Task: estimate the DFT (r2SCAN) result for AlZnCsP2 [#12] (remark: doubtful).
Answer: harmonic average of the effective mass of holes over crystal directions 0.912 m₀

Q: What does hybrid DFT (HSE06) give for YKCs2Br6 [#225] (under biaxial strain of +2.4% in the (001) plane) (remark: doubtful)?
A: The harmonic average of the effective mass of holes over crystal directions is 1.993 m₀.

Task: estimate the DFT (PBEsol) result for TiZrSr2O6 [#225] (remark: doubtful).
Answer: harmonic average of the effective mass of holes over crystal directions 1.197 m₀

Q: What does GLLB-SC give for PbZnS2 [P3m1] (at 2 GPa)?
A: The harmonic average of the effective mass of holes over crystal directions is 0.613 m₀.